Within r2SCAN, Na3SbO3 [I-43m] is found to have a powder SHG coefficient of 0.25 pm/V and a d_max for E(2ω) ∥ E(ω) of 0.34 pm/V. Cu2AlBS4 [I-4] was studied in r2SCAN, where its powder SHG coefficient equals 5.55 pm/V and its d_max for E(2ω) ∥ E(ω) equals 7.58 pm/V. Within r2SCAN, K2ZnSi2O6 [C2221] is found to have a powder SHG coefficient of 0.05 pm/V, a d_max for E(2ω) ∥ E(ω) of 0.06 pm/V and a Miller δ of 0.012 pm/V. Within r2SCAN, MgS [R3m] is found to have a powder SHG coefficient of 0.83 pm/V, a d_max for E(2ω) ∥ E(ω) of 1.20 pm/V and a Miller δ of 0.039 pm/V.